vdW-DF-C09 gives an orthorhombic In$_{2}$GaP$_{2}$As(010) slab (Imm2, #44) (6.1 Å film) a computed band gap of 0.42 eV.

revTPSS predicts that monoclinic magnesium cadmium zinc sulfide (MgCd$_{4}$ZnS$_{6}$) (Pm, #6) has a computed band gap of 1.71 eV.